{"compound": "CsRb2AuF4", "space_group": "Imm2", "method": "hybrid DFT (HSE06)", "remark": "without LO-TO splitting", "top optical phonon [cm⁻¹]": 323}
{"compound": "Rb3GaF6", "space_group": "P-1", "method": "DFT (r2SCAN)", "bulk modulus [GPa]": 39}
{"compound": "Ir3Al5", "space_group": "P2/m", "method": "PET-MAD-S 1.6 (machine-learned potential)", "bulk modulus [GPa]": 129}
{"compound": "Cs2PtI2Br2", "space_group": "Pmm2", "method": "SevenNet-0 (machine-learned potential)", "shear modulus (Hill average) [GPa]": 3.92, "Young's modulus (Hill average) [GPa]": 10.17, "Poisson's ratio (Hill average)": 0.297, "longitudinal speed of sound in a polycrystal [km/s]": 1.781, "transverse speed of sound in a polycrystal [km/s]": 0.958, "elastic Debye temperature [K]": 87.29}
{"compound": "Ga3In2P4Sb", "space_group": "Cm", "system": "on the lattice of Ga3In2As4Sb", "method": "DFT (LDA)", "calculated band gap [eV]": 0.00}
{"compound": "ZrPSe", "space_group": "Immm", "method": "DFT (r2SCAN)", "lattice constant a [Å]": 3.602, "lattice constant b [Å]": 5.039, "lattice constant c [Å]": 12.82, "density [g/cm³]": 5.743, "mean distance to the nearest neighbour [Å]": 2.595}
{"compound": "Sc2RuCo", "space_group": "P4/mmm", "method": "DFT (r2SCAN)", "remark": "without LO-TO splitting", "top optical phonon [cm⁻¹]": 330}
{"compound": "LiBa2AgAs2", "space_group": "P-6m2", "method": "DFT (r2SCAN)", "hole mass (harmonic mean over directions) [m_e]": 0.137}